DFT results

crystal & system & functional & remark & mean d_O-Hf at the adsorbate-surface interface [angstrom] & mean Bader charge of the largest adsorbed fragment of a molecule [e] & μ_cell(inhibited) − μ_cell(uninhibited), positive for the positive end outward [e Å] \\
\hline
amorphous HfO2 film surface with an areal OH density of 6.7/nm² & full inhibitor layer of hexafluoroacetylacetone (enol) (bound by Hhfac + OH* → C5HO2F6* + H2O), A = 1.19 nm², θ = 2.5 molecules nm⁻² & r²SCAN+rVV10 & one patch of a glass that a learned potential made & 2.34 & -0.80 & -0.08 \\